GFN1-xTB (tight binding) predicts that monoclinic TaWMo2Se8 (Cm, monoclinic) (+0.75% strain applied along the [001] axis) has a density of states within about 0.4 eV of the Fermi energy of 0.304 states/eV per atom, a strain energy per atom of 0.450 meV/atom and a uniaxial normal stress (compression negative) of 1.055 GPa.
vdW-DF2 gives monoclinic TiIr3O8 (P2/m, monoclinic) a density of states within about 0.4 eV of the Fermi energy of 0.455 states/eV per atom.
DFT-PBE gives rhombohedral V7Fe6 (R-3m, rhombohedral) a density of states within about 0.4 eV of the Fermi energy of 1.214 states/eV per atom, a spin polarization around the Fermi energy of -6.59 % and a largest local spin magnetic moment μ_spin of 1.071 μ_B.
DFT (LDA) gives TaVSn2S6TeSe (P3m1) (+2.4% biaxial strain in the (0001) plane) a density of states within about 0.4 eV of the Fermi energy of 0.448 states/eV per atom, a spin polarization around the Fermi energy of 36.68 % and a largest local spin magnetic moment μ_spin of 1.224 μ_B.
DFT-PBEsol predicts that hexagonal LaPt2Zn (P6_3/mmc, hexagonal) (fixed LaNi2Zn cell) (remark: doubtful: the average over energy may be far from the value at the Fermi level itself, and can even change the other way) has a density of states within about 0.4 eV of the Fermi energy of 0.415 states/eV per atom.
SCAN predicts that Pt2HgSe3 (P-3m1) has a density of states within about 0.4 eV of the Fermi energy of 0.179 states/eV per atom.
DFT-PBEsol predicts that hexagonal Zr3W2Si3 (P6_3/mcm, hexagonal) (+1.8% [11-20]/[1-100] shear strain) has a density of states within about 0.4 eV of the Fermi energy of 0.538 states/eV per atom, a strain energy per atom of 1.237 meV/atom and a σ_shear of 1.405 GPa.
SCAN predicts that monoclinic Zr2Ti2Pt3Si5 (C2, monoclinic) (fixed Zr2Ti2Ge3Si5 cell) has a density of states within about 0.4 eV of the Fermi energy of 0.632 states/eV per atom.